{"formula": "barium-doped Hf0.5Zr0.5O2, monoclinic P21/c polymorph, 3.12% cation-site substitution, 1.56% of O sites vacant as compensation", "case": "ε_xx = ε_yy = +3% referred to the polar phase's (001) plane, this phase's own lowest-energy orientation, one SQS realization, Zr16Hf15BaO63", "xc": "HSE06 on r2SCAN+rVV10 geometries", "remark": "not checked against measurements", "calculated bandgap energy (counting any defect levels) [eV]": 5.34}
{"formula": "clean Mo(110)", "case": "ordered monolayer of the thiol C4H10S (R-SH → RS* + ½ H2, R = butyl), surface density 4.77 molecules per nm², 1 in each cell", "xc": "BEEF-vdW on rev-vdW-DF2 geometries", "remark": "not checked against measurements", "monolayer formation energy per molecule from the uncoated substrate and the vapor (negative values favorable) [eV]": -2.32, "work function of the bare surface [eV]": 4.79}
{"formula": "a-InGaZnO (In:Ga:Zn = 2:1:3) with one O atom replaced by N", "case": "O site with d(O–Zn) = 1.89 Å and d(O–In) = 2.05, 2.12 Å in the defect-free cell", "xc": "HSE06 hybrid DFT", "remark": "a learned potential made the glass; not checked against measurements, and a related check on crystals missed; the RPA puts such levels lower in energy; one site in one model", "(−/+) transition level below the conduction band [eV]": 0.19}
{"formula": "the first transition state in the aqueous cleavage of the Si-Si bond of SiH(GeH3)(SiH3)-SiH3 (a cluster model of SiGe) by F⁻", "case": "3 further explicit waters, etchant at 1 mol/L, associative path; at this point: Si-F forms", "xc": "ωB97M-V/SMD//B3LYP-D4", "Wiberg bond order (WBO) of the silicon–silicon bond to the leaving group": 0.98, "IAO-derived charge of the silicon center [e]": 0.28, "IAO charge q(Si) of the leaving atom [e]": 0.38, "Wiberg index of the developing Si···F bond": 0.18}
{"formula": "HfZrO4", "sg": "Cmmm", "case": "Er on Zr's site, with the pure elements as reservoirs", "xc": "HSE06 hybrid DFT", "remark": "a lower state may be missing; a hybrid suits this metal reservoir poorly; the guest's 4f shell is frozen; not checked against measurements", "defect formation energy at mid-gap [eV]": 0.94, "thermodynamically stable charge state at E_F = E_VBM + E_g/2 [e]": -1, "defect formation energy at the valence band maximum (q = +1) [eV]": 2.95, "defect formation energy at the valence band maximum (q = -1) [eV]": 3.60}
{"formula": "Hf(NEtMe)4 adsorbed on amorphous SiO2 with 4.1 OH per nm²", "case": "coverage 0.69 per nm², reacted: HfC12H33N4 (with H from the surface, on O)", "xc": "rev-vdW-DF2//r2SCAN+rVV10", "remark": "the same calculation in r2SCAN+rVV10 missed its lab check; one small patch, and a learned potential made the glass; the surface is metastable, as it has a lower form; other products may be lower", "energy of reactive adsorption from the gas phase, negative for exothermic adsorption [eV]": -2.42}
{"formula": "asymmetric (-1 -5 7)/(1 -7 5) grain boundary of C54 TiSi2 with 30° misorientation", "case": "a < b < c setting", "xc": "r2SCAN meta-GGA", "largest interstitial void radius (void center to nearest nucleus) [Å]": 2.18}
{"formula": "gaseous methoxo(methyl)bis(methylcyclopentadienyl)hafnium (Hf(MeCp)2Me(OMe))", "case": "C atom (bonded to 3 H and Hf), isolated, in vacuum", "xc": "RPBE ΔSCF on r2SCAN+rVV10 geometries", "remark": "its lab check passed, but lacked some of these elements", "E_B(C 1s) (E_vac = 0, calibrated to one experimental line) [eV]": 288.16, "shift in C 1s core ionisation energy relative to carbon attached to 4 H in CH4 gas [eV]": -2.68}
{"formula": "H2 surface species on a CoSi2(111) slab with silicon termination", "xc": "detailed balance with unit sticking on rev-vdW-DF2", "remark": "this method missed its lab check on binding energies", "log10(k_des/s⁻¹) at 200 °C": 11.2, "log10(k_des/s⁻¹) at 300 °C": 11.2, "log10(k_des/s⁻¹) at 400 °C": 11.1}
{"formula": "ZnInGaO4 (indium gallium zinc oxide)", "sg": "R3m, No. 160", "case": "Al atom occupying a Ga lattice site, ordered structure, neutral charge state, defect concentration 1×10²⁰ cm⁻³", "xc": "HSE06 (partly with r2SCAN force constants) + T-matrix and Boltzmann transport", "remark": "the same calculation in r2SCAN missed its lab check; the real, disordered material conducts heat much less well", "average phonon-defect scattering rate at 0.5 THz due to force-constant changes only [ns⁻¹]": 0.00045, "average phonon-defect scattering rate at 1 THz due to force-constant changes only [ns⁻¹]": 0.0069, "average phonon-defect scattering rate at 1.5 THz due to force-constant changes only [ns⁻¹]": 0.037, "average phonon-defect scattering rate at 2 THz due to force-constant changes only [ns⁻¹]": 0.15, "average phonon-defect scattering rate at 3 THz due to force-constant changes only [ns⁻¹]": 4.4, "average phonon-defect scattering rate at 4 THz due to force-constant changes only [ns⁻¹]": 1.2}
{"formula": "Al in place of Ti at the 180° domain wall on (100) in tetragonal BaTiO3", "case": "with a and b clamped to SrTiO3, charge -1, defect at (0.5, 0.5, 0.5) of the non-polar parent's cell, one defect per 65 Å² of wall", "xc": "r2SCAN+rVV10", "d_min(Al) at the lowest-energy domain-wall site [Å]": 1.88, "Al Bader charge at the energetically favoured wall site [e]": 2.58, "d_min(Al) in the preferred domain [Å]": 1.86, "QTAIM (Bader) net charge of Al in its favored domain [e]": 2.58}
{"formula": "cubic scandia", "sg": "Ia-3, No. 206", "case": "Na at an interstitial site", "xc": "r2SCAN meta-GGA", "Bader charge on Na for defect charge state q = +1 [e]": 0.82, "Bader charge on Na for defect charge state q = 0 [e]": 0.82}
{"formula": "atomic C on the Ir(111) surface", "case": "1.7 C atoms/nm², most stable site", "xc": "rev-vdW-DF2", "Δr_max (host atoms) [Å]": 0.12, "host-lattice strain energy [eV]": 0.28}
{"formula": "the transition state of the gas-phase protolysis MoOCl4 + (CH3)3CNH2 → MoO((CH3)3CNH)Cl3 + HCl", "case": "singlet path", "xc": "ωB97X-D3(BJ)", "breaking Mo–Cl bond length [Å]": 3.01, "Mayer bond order of the breaking Mo–Cl bond": 0.36, "breaking H–N bond length [Å]": 1.47, "Mayer bond order of the breaking H–N bond": 0.20, "length of the developing molybdenum–nitrogen bond [Å]": 2.04, "MBO of the forming Mo–N bond": 0.84}
{"formula": "the reaction Al(CH3)3F* + TiF3* → Al(CH3)2F* + Ti(CH3)F3* on Al-terminated Al3Ti(110)", "xc": "rev-vdW-DF2", "remark": "this method puts whole depositions too far uphill", "reaction energy E_rxn, non-interacting separate adsorbates [eV]": -1.04}
{"formula": "clean GaAs(001)-β2(2×4)", "case": "reaction GaCl3(g) → GaCl2* + Cl* (dissociative adsorption; GaCl2 goes to the Ga atom and Cl to the As atom) at a threefold atom at the trench's edge and the dimer atom that it bears (bare Ga and bare As), 2.55 nm² slab cell", "xc": "RPBE//r2SCAN+rVV10", "remark": "not checked against measurements", "adsorption energy of the reactant before it reacts (negative values mean binding) [eV]": -0.69, "energy of reaction from isolated reactants to product, at the best site identified [eV]": -0.12}
{"formula": "BN", "sg": "F-43m", "case": "H on N's site, charge -2, H relaxed off the site, like an interstitial beside a vacancy, no free-carrier scattering", "xc": "HSE06 (partly with r2SCAN force constants) + T-matrix and Boltzmann transport", "remark": "the same calculation in r2SCAN missed its lab check on dopants that give free carriers; the defect's scattering is probably a little low; from a small supercell, whose images affect the defect strongly", "k_L (300 K, defect conc. 1e17 cm⁻³) [W/(m K)]": 903, "k_L (300 K, defect conc. 1e18 cm⁻³) [W/(m K)]": 884, "lattice thermal conductivity at 300 K for a defect concentration of 1 × 10¹⁹ cm⁻³ [W/(m K)]": 747, "300 K lattice thermal conductivity at a defect density of 1E20 cm-3 [W/(m K)]": 381, "lattice thermal conductivity (LTC) with 1 × 10^21 defects/cm^3 at T = 300 K [W/(m K)]": 127}
{"formula": "atomic nitrogen (one atom) on free-standing pristine ML 1H-MoS2", "xc": "r2SCAN+rVV10", "remark": "bonds of the sheet break open; a trap on the path costs more to leave; the atom probably desorbs more easily than it passes", "zero-point correction to the barrier to pass through the sheet from where it lands [eV]": 0.02}
{"formula": "amorphous In-Zn oxide (In:Zn = 5:1)", "case": "O atom (bonded to 4 In; to 3 In without the defect; 2.65 Å from the defect) at interstitial H (charge -1; as H on metal; nearest metals In at 1.8 Å, In at 2.6 Å, In at 2.7 Å, In at 3.0 Å and In at 3.1 Å)", "xc": "r2SCAN meta-GGA", "remark": "such values missed their lab check; a learned potential made the glass; usually not the lowest form at this charge", "C_Q(¹⁷O) [MHz]": -2.86, "quadrupolar asymmetry parameter η_Q": 0.71}
{"formula": "gas-phase dissociative electron attachment e⁻ + Co(allyl)(CO)2 → Co(CO)2 + allyl⁻", "xc": "PBE0-D3(BJ)//ωB97X-D3(BJ)", "remark": "not checked against measurements", "thermochemical threshold at 0 K [eV]": 2.04}
{"formula": "C (carbon)", "sg": "Fd-3m, No. 227", "case": "pure shear stress on the (001) plane in the [100] direction", "xc": "r2SCAN meta-GGA", "remark": "not checked against measurements; in r2SCAN an instability sets in before the peak", "shear strain (engineering) at peak stress [%]": 35}
{"formula": "the gas-phase ligand exchange RhF6 + AlCl3 → RhClF5 + AlCl2F", "xc": "ωB97X-D3(BJ)", "transition-state entropy at 298 K and 1 bar (relative to the separated reactants, quartet path, step 1 of 2) [J/(mol K)]": -132.0, "zero-point contribution to the transition-state enthalpy (relative to the separated reactants, quartet path, step 1 of 2) [kJ/mol]": -1.4}
{"formula": "conversion of the ring species cyclo[CCHCHCHCHCH]* to cyclo[CCCHCHCHCH]* with release of H* onto Rh(111)", "xc": "rev-vdW-DF2", "remark": "this method missed its lab check", "forward barrier E_a,fwd, referenced to the adsorbed reactant [eV]": 1.03}
{"formula": "Al1 La1 Pt1", "sg": "Pnma, No. 62", "case": "lattice constants ordered as b < a < c", "xc": "r2SCAN meta-GGA", "unit cell dimension a [Å]": 7.299, "lattice constant b [Å]": 4.564, "unit-cell parameter c [Å]": 7.843}